Calculated properties

[r²SCAN+D3(BJ)] ordered InTe0.5Se0.5 in P63mc, 2D sheet, 2-layer-thick film: mean nearest-neighbor separation = 2.741 Å, thickness between the outermost atoms = 14.16 Å, mean interlayer d-spacing = 8.729 Å
[DFT (PBEsol)] WMoTe3Se, sheet: calculated energy band gap = 1.28 eV
[DFT (PBEsol)] zirconia (ZrO2) in P42/nmc, (100) slab, d_slab = 7.2 Å: EA = 2.47 eV [measured: ZrO2 (phase not stated): electron affinity 2.4 eV]
[optB86b-vdW] NiPdGe2 in Pmn21, (100) slab, d_slab = 3.5 Å: work function = 4.93 eV
[DFT (PBE)] Li4Au2GaPb in R3m: density of states within about 0.4 eV of the Fermi energy = 0.288 states/eV per atom
[DFT (PBEsol)] Ti2RuAl in P4/mmm, (110) slab, d_slab = 4.4 Å: work function = 4.60 eV
[DFT (PBEsol)] Na2TaNbO6 in P4/mmm: ρ = 5.620 g/cm^3, mean nearest-neighbor separation = 2.135 Å, unit cell dimension a = 5.580 Å, unit-cell edge length c = 3.946 Å, mean interatomic distance between sodium and its 12 nearest neighbouring atoms = 2.790 Å
[DFT (PBEsol)] WTiO4 in P21/c, (001) slab, d_slab = 9.8 Å: valence band maximum below the vacuum level = 4.80 eV